Simulation summary

RPBE-D3//r²SCAN+rVV10 gives CF₂ adsorbate on Si(111) with a complete Si–OH termination layer (coverage 0.87 per nm², reacted: its C on 2 Si, inserted into a surface bond, and in the surface 1 Si-Si bond opened) (remark: not checked against measurements; an idealized termination; other products may be lower) a reactive adsorption energy relative to the gas-phase molecule (negative = exothermic) of -1.03 eV.
r²SCAN ΔSCF predicts that a defect pair of Si substituting for La and Y substituting for La in hexagonal lanthanum(III) oxide [P3̄m1, trigonal] (charge +1, atom: Si with 4 O at 1.64 to 1.68 Å, part of the defect) (remark: such values missed their lab check; the frozen core may make Si's shifts 10 to 20% too large) has a ΔE_B(Si 2p) relative to Si_La (q = +1) of -0.04 eV, an initial-state component of the Si 2p XPS chemical shift, referenced to silicon substituting for lanthanum in the +1 charge state of -0.04 eV and a core-hole screening contribution to the Si 2p binding-energy shift with respect to substitutional Si_La with charge +1 of 0.00 eV.